First-principles data

| Compound | Symmetry | System | Method | Remark | Result | expt. |
|---|---|---|---|---|---|---|
| Sn₅Ge₇ | #115 | Ge-site P (site 4 of 4), 1 of 14 replaced | PBEsol | - | substitutional energy 0.29 eV | - |
| ordered PbSe₀.₇₅Te₀.₂₅ | #139 | neutral H interstitial, 40-site supercell, all Δμ = 0 relative to the elemental phases | PET-MAD-S 1.6 (machine-learned potential) | - | defect formation enthalpy ΔHf 1.24 eV | - |
| Pt₅Cu(110) surface | #12 | 8.0 Å slab | r²SCAN | - | average nearest-neighbour interatomic distance 2.631 Å; slab thickness between the outermost nuclei 6.861 Å; smallest interatomic separation 2.601 Å | - |
| CaPd12Sn3 | P4/mmm | - | HSE06 | - | density of electronic states g(E) within roughly 0.4 eV on either side of the Fermi level 0.290 states/eV per atom | - |
| PtIrCu₂Al₆ | #8 | - | PBEsol | - | density of electronic states g(E) within roughly 0.4 eV on either side of the Fermi level 0.207 states/eV per atom | - |
| ordered Si₀.₅Ge₀.₅ | #186 | - | HSE06 | - | calculated largest gap near EF 0.834 eV; calculated energy of the lowest unoccupied state relative to the highest occupied state 0.834 eV | Si0.5Ge0.5 (alloy, amorphous): optical gap = 1.45 eV (film, hydrogenated a-Si,Ge:H, about 50 at.% Ge, glow discharge, Tauc plot) |
| Mg2AgPd3Zn2 | Fmmm | - | PET-OMat-S (machine-learned potential) | - | Hill-averaged shear modulus GH 38.64 GPa; Hill-averaged Young's modulus 103.2 GPa; largest normal-mode wavenumber at the simulation cell's Brillouin-zone center 284.7 cm^-1; energy relative to the composition-weighted average of MgAg₂Zn and MgPd₂Zn in their P4/mmm forms 10.19 meV/atom; Poisson's ratio (Voigt–Reuss–Hill average) 0.335; speed of sound (longitudinal, polycrystalline) 4.393 km/s | - |
| Y₃Co(100) surface | #62 | 10.3 Å slab | PBEsol | - | average nearest-neighbour interatomic distance 2.651 Å; slab thickness between the outermost nuclei 8.816 Å; smallest interatomic separation 2.434 Å | - |
| CoAl6Ge2 | P-62m | - | r²SCAN | - | lattice parameter a 6.612 Å; c lattice constant 3.744 Å; density 4.288 g/cc; average nearest-neighbour interatomic distance 2.465 Å; smallest interatomic separation 2.422 Å | - |
| Nb₄Mo₃Cr(110) surface | #123 | 4.5 Å slab | PBEsol+SOC | - | calculated VBM–CBM gap 0.00 eV | - |
| HfTi₂Si₂ | #127 | neutral Hf on the Ti site, 30-atom host supercell | HSE06 | - | density of electronic states g(E) within roughly 0.4 eV on either side of the Fermi level 0.521 states/eV per atom | - |
| ScMn₂Al₅ | #139 | neutral Al on the Sc site, 32-site supercell, all Δμ = 0 relative to the elemental phases | HSE06 | doubtful: it includes the strain energy of another functional's geometry | defect formation enthalpy ΔHf 2.63 eV | - |